DFT results

crystal  space group  system  functional  E_m(V_Cu) along the lowest-barrier path (MLIP) [eV]
LuCuW2O8  #2  ion: Cu, by: vacancy, directions: 1  a learned potential (on structures that it relaxed and DFT didn't)  1.74